Simulation summary

- Zn2Ba2AsPO [Cm]: r2SCAN hole effective mass along b 0.28 mₑ, m_h* (3° from c*) 1.3 mₑ, m_h at 3° to [100] 2.3 mₑ
- AgPd6Ba2Si [C2/m]: r2SCAN C44 30.1 GPa, C55 27.3 GPa, C66 29.9 GPa, C15 -3.7 GPa, C25 -16.2 GPa, C35 -8.5 GPa